| formula | case | functional | remark | result |
|---|---|---|---|---|
| XeF2 adsorbed on Si(111), with one H on each top Si atom | coverage 0.87 per nm², intact | HSE06-D3//r²SCAN+rVV10 | not checked against measurements; at best metastable, as a reacted form is lower in r2SCAN+rVV10 | adsorption energy (negative if bound) -0.25 eV |
| (2,4-dimethylpentadienyl)(ethylcyclopentadienyl)ruthenium adsorbed on dried amorphous SiO2, with strained, exposed Si and 1.4 free OH per nm² | coverage 0.69 × 10¹⁴ cm⁻², molecular state | r²SCAN+rVV10 | this method missed its lab check; one small patch, and a learned potential made the glass; the surface is metastable, as it has a lower form | adsorption energy (negative if bound) -1.09 eV |
| CO on Ir(111) with 9.7 preadsorbed O atoms per nm² | simulation cell of 1.03 nm² in the surface plane | RPBE//rev-vdW-DF2 | the same calculation in rev-vdW-DF2 missed its lab check on clean surfaces; the layer rearranges into a higher form than its reference, and a lower one may exist; the search may have missed a lower arrangement of the layer | adsorption energy E_ads (negative = bound) -1.05 eV; change in adsorption energy relative to the clean surface (positive = weaker binding) 0.75 eV |
| N2O adsorbed on a bare MgO(100) slab | coverage 0.71 × 10¹⁴ cm⁻², molecular state | HSE06-D3//r²SCAN+rVV10 | - | adsorption energy (negative if bound) -0.35 eV |
| Ta(NMe2)5 adsorbed on bare bixbyite Y2O3(111) | coverage 0.52 × 10¹⁴ cm⁻², molecular state | ωB97M-V//r²SCAN+rVV10 | not checked against measurements | adsorption energy (negative if bound) -2.55 eV |
| N2 on a (2×1)-O overlayer at threefold hollows on Mo(110), θ_O = 1/2 ML | coverage 0.89 × 10¹⁴ cm⁻², molecular state | r²SCAN+rVV10 | not checked against measurements | adsorption energy (negative if bound) -0.36 eV |
| clean alpha-phase MoO3(010) substrate after HCl adsorption | coverage 0.77 × 10¹⁴ cm⁻², molecular state | ωB97M-V//r²SCAN+rVV10 | not checked against measurements | adsorption energy (negative if bound) -0.17 eV |
| GaMe3 adsorbed on amorphous HfO2 with 6.7 F per nm² | coverage 0.84 × 10¹⁴ cm⁻², molecular state | HSE06-D3//r²SCAN+rVV10 | not checked against measurements; one small patch, and a learned potential made the glass; the surface is metastable, as it has a lower form | adsorption energy (negative if bound) -1.34 eV |